Computed values

HSE06 on r2SCAN geometries run on amorphous form of InGaZnO4, O atom (bonded to 2 Ga and 2 Zn at 1.87 to 2.36 Å), quenched sample no. 5, free of defects (remark: such values missed their lab check; a learned potential made the glass) finished: C_Q(¹⁷O) = -3.66 MHz
HSE06 on r2SCAN geometries run on In-Ga-O in the amorphous phase (In:Ga at. ratio 3:1), O atom (neighbours In at 2.04 Å (which has 5 O), In at 2.11 Å (6 O), In at 2.12 Å (6 O); 2.55 Å from the defect) at an O vacancy holding one H (charge -1; as H on metal; the missing O was bonded to 1 In and 2 Ga; nearest metals Ga at 1.7 Å, Ga at 1.9 Å, In at 2.0 Å, In at 3.2 Å and Ga at 3.2 Å) (remark: such values missed their lab check; a learned potential made the glass; it may ionize in a larger cell; metals trap two of the electrons, and in HSE06 such forms are almost never as stable as charge +1) finished: C_Q(¹⁷O) = 3.07 MHz, EFG asymmetry parameter η = 0.35
HSE06 on r2SCAN geometries run on amorphous In-Zn oxide (In:Zn = 1:2), O atom (bonded to 2 In and 1 Zn at 1.97 to 2.16 Å), defect-free, quenched sample 1 (remark: such values missed their lab check; a learned potential made the glass) finished: C_Q(¹⁷O) = 2.87 MHz
r2SCAN run on amorphous 1:3:2 indium-gallium-zinc oxide, O atom (bonded to 1 Ga and 2 Zn; 1.89 Å from the defect) at interstitial H (charge +1; as a hydroxyl; nearest metals Zn at 2.5 Å, In at 2.7 Å, Zn at 2.8 Å, Ga at 3.0 Å and Zn at 3.0 Å) (remark: such values missed their lab check; a learned potential made the glass; the sign means little, as η is near 1) finished: C_Q(¹⁷O) = -3.58 MHz, EFG asymmetry parameter η = 0.92
HSE06 on r2SCAN geometries run on amorphous In-Ga oxide (In:Ga = 1:2), O atom (bonded to 2 In and 1 Ga at 1.84 to 2.21 Å) (the lower in coupling of 2 such), defect-free, quenched sample 2 (remark: such values missed their lab check; a learned potential made the glass) finished: C_Q(¹⁷O) = 4.91 MHz
r2SCAN run on amorphous form of In2O3, O atom (bonded to 4 In at 2.11 to 2.36 Å), quenched sample no. 1, free of defects (remark: such values missed their lab check; a learned potential made the glass) finished: C_Q(¹⁷O) = 3.25 MHz, EFG asymmetry parameter η = 0.83
LAK on r2SCAN geometries run on amorphous In-Ga-Zn oxide (In:Ga:Zn = 1:1:4), O atom (bonded to 4 Zn at 1.93 to 2.08 Å), defect-free, quenched sample 1 (remark: such values missed their lab check; a learned potential made the glass) finished: C_Q(¹⁷O) = -0.93 MHz
LAK on r2SCAN geometries run on amorphous 5:1:3 indium-gallium-zinc oxide, O atom (bonded to 3 In and 1 Zn; 3.36 Å from the defect) at an O vacancy (charge 0; the missing O was bonded to 2 In, 1 Ga and 1 Zn; nearest metals In at 1.6 Å, In at 2.0 Å, Zn at 2.5 Å, Ga at 2.8 Å and Zn at 3.6 Å) (remark: such values missed their lab check; a learned potential made the glass) finished: C_Q(¹⁷O) = 1.19 MHz
r2SCAN run on amorphous 3:1:1 indium-gallium-zinc oxide, O atom (bonded to 2 In and 1 Ga; 2.62 Å from the defect) at interstitial H (charge -1; as H on metal; nearest metals In at 1.8 Å, In at 2.2 Å, Ga at 2.6 Å, In at 2.8 Å and In at 3.4 Å) (remark: such values missed their lab check; a learned potential made the glass; usually not the lowest form at this charge; includes a lasting rearrangement of the glass) finished: C_Q(¹⁷O) = 5.49 MHz, EFG asymmetry parameter η = 0.43
r2SCAN run on amorphous In-Zn oxide (In:Zn = 1:1), O atom (bonded to 3 In; to 4 In without the defect; 2.84 Å from the defect) at interstitial H (charge -1; as H on metal; nearest metals In at 1.7 Å, In at 1.9 Å, In at 2.7 Å, In at 2.8 Å and In at 3.4 Å) (remark: such values missed their lab check; a learned potential made the glass; usually not the lowest form at this charge) finished: C_Q(¹⁷O) = 3.94 MHz, EFG asymmetry parameter η = 0.67
HSE06 on r2SCAN geometries run on amorphous In-Ga-Zn oxide (In:Ga:Zn = 2:1:1), O atom (bonded to 2 Ga and 1 Zn; 3.71 Å from the defect) at interstitial H (charge -1; as a hydroxyl; nearest metals Ga at 2.4 Å, Zn at 2.6 Å, Ga at 2.6 Å, Ga at 2.6 Å and In at 2.9 Å) (remark: such values missed their lab check; a learned potential made the glass; the structure isn't a minimum in HSE06; metals trap two of the electrons, and in HSE06 such forms are almost never as stable as charge +1; includes a lasting rearrangement of the glass; the sign means little, as η is near 1) finished: C_Q(¹⁷O) = -3.74 MHz
LAK on r2SCAN geometries run on amorphous 1:3:6 indium-gallium-zinc oxide, O atom (bonded to 2 Ga and 1 Zn; 2.98 Å from the defect) at an O vacancy (charge 0; the missing O was bonded to 1 Ga and 3 Zn; nearest metals Zn at 1.5 Å, Ga at 1.5 Å, Zn at 2.0 Å, Zn at 2.3 Å and Zn at 3.4 Å) (remark: such values missed their lab check; a learned potential made the glass) finished: C_Q(¹⁷O) = 4.67 MHz